Within r2SCAN+rVV10, Cs₃AsCl₆ (space group P2₁/c) is found to have an E_f of -1.8 eV per atom.